Task: estimate the r²SCAN result for Co2ZnB(10-10) (P-6m2, #187).
Answer: E_surf 1.8 J/m²

Q: What does r2SCAN+U+rVV10 give for Co2B6O9F3(NO3) (P1) (remark: the magnetic order is undecided)?
A: The net spin moment is 0.2 μB per atom.

Task: estimate the r²SCAN result for Li4Fe4CoAs5 (P4/n, #85).
Answer: crystal density 4.95 g cm⁻³, E_compound − E_competing phases 51 meV/atom, E_coh 3.56 eV atom⁻¹ and N(E_F) 0.16 per eV per atom

Task: estimate the the relaxation of a second structure type (r2SCAN) result for LiZnAs (lithium zinc arsenide) (P4/nmm, #129).
Answer: change in DFT band gap on going to the half-Heusler structure 0.06 eV and volume change on transformation to the half-Heusler structure -1.4 %

Q: What does r2SCAN+U+rVV10 give for Cu2FeGa3O7 (R3m, #160)?
A: The theoretical smallest direct gap is 1.03 eV.

Q: What does r²SCAN give for MnCo2As (I-4, #82)?
A: The crystal density is 8.07 g cm⁻³, the E_compound − E_competing phases is 181 meV/atom, the E_coh is 3.96 eV atom⁻¹ and the N(E_F) is 0.44 per eV per atom.

Task: estimate the r²SCAN result for Ta3AgSi (P4/nmm).
Answer: crystal density 13.43 g cm⁻³, E_compound − E_competing phases 242 meV/atom, E_coh 6.43 eV atom⁻¹ and N(E_F) 0.40 per eV per atom

Task: estimate the r²SCAN result for Mn2GaSb (P4/nmm, #129).
Answer: net spin moment 0.0 μB per atom

Q: What does r²SCAN give for CsW4O12 (Im-3m, #229)?
A: The shear modulus G is 141 GPa and the E is 353 GPa.

Q: What does derived from r2SCAN and from diffusion Monte Carlo on cohesion (with LDA's fixed nodes) give for Be23Si5N22 (Pm, #6)?
A: The cohesive energy per unit volume from diffusion Monte Carlo is 0.733 eV/Å³.

Q: What does r²SCAN give for the (01-12) surface of Be3Al2C3 (P3m1)?
A: The E_surf is 2.0 J/m².

Task: estimate the r²SCAN result for the (411) surface of Li3La3As4 (I-43d).
Answer: E_surf 0.6 J/m²